Computed values

Formula & Case & Theory & Remark & Result \\
\hline
GeF4 adsorbed on silanol-terminated α-cristobalite SiO2(101), 4.9 single (non-geminal) silanols per nm² & intact molecule, surface coverage 0.61 nm^-2 & r2SCAN+rVV10 & at best metastable, as a reacted form is lower in r2SCAN+rVV10 & shortest Ge(adsorbate)-O(surface) bond length 2.14 Å; smallest H-acceptor separation among surface-donated O-H···F hydrogen bonds 1.94 Å; largest Ge-F bond length change upon adsorption 0.037 Å \\
GeCl4 adsorbed on amorphous Al2O3 with 7.2 OH per nm² & coverage 0.90 per nm², intact & r2SCAN+rVV10 & one small patch, and a learned potential made the glass; the surface is metastable, as it has a lower form; a bond of the surface opens & shortest Ge(adsorbate)-O(surface) bond length 2.00 Å; largest Ge-Cl bond length change upon adsorption 0.116 Å \\